r²SCAN+rVV10 gives the band of the bend of OH bonded to two Al and Ru (the lower in wavenumber of 2 such; one mode per cell) at the reacting site after the step Ru(dmbd)(CO)3 → Ru(dmbd)(CO)2* + CO (dmbd = 2,3-dimethylbutadiene) on hydroxylated α-Al2O3(0001), with 15.3 bridging OH per nm² (1.4 nm² cell) (remark: not checked against measurements; the product may have lower forms) a surface-normal component of the infrared intensity per cell of 0.0 km/mol.
r2SCAN gives TaAl3 (space group I4/mmm) (D022 structure, under a constant hydrostatic pressure of 4 GPa, in shear on (001) along [010], other stresses relaxed, stress and strain counted from the hydrostatic state) (remark: not checked against measurements; approximate; only a few wavevectors were tested) an ideal strength (true stress, limited by phonon instability) of 20.2 GPa and an engineering shear strain at which the crystal first becomes unstable of 21.8 %.
PBEsol gives the band of the Al-O stretch of O bonded to Al and Mo (mixed with the antisymmetric Al-O stretch of O bonded to three Al; one mode per cell) at the reacting site after the step MoO2Cl2 → MoOCl2* + O* on Al(111) (clean) (lateral cell size 1.1 nm²) (remark: such values missed their lab check in r2SCAN+rVV10; the product may have lower forms) a harmonic normal-mode frequency of 610 cm^-1.
rev-vdW-DF2 gives the reaction H2* + Cl* → HCl* + H* on Al-terminated Al3Ti(110) precovered with 11.4 Cl per nm² (simulation cell of 1.4 nm² in the surface plane) (remark: this method missed its lab check on clean surfaces' barriers; the surface itself rearranges; the layer rearranges into a lower form than its reference; an adsorbed state may be short-lived; the layer has a lower arrangement that the search missed; the barrier may be far too high, as the path may not begin at the reactant's lowest pose; the layer rearranges into a higher form than its reference, and a lower one may exist; may include a further rebuilding of the surface; a lower path, on which other bonds change too, may exist; a lower path may have been missed) an E$_{TS}$ − E(separately adsorbed products) of 2.33 eV.